## aluminum nitride in P63mc, wurtzite-type, stretched along [2-1-13] with transverse and shear stresses relaxed to zero
r2SCAN results
min. Al-N distance at max. stress (neighbors defined at zero strain): 1.87 Å
d_max(Al–N) at peak stress over pairs that are neighbors at zero strain: 2.14 Å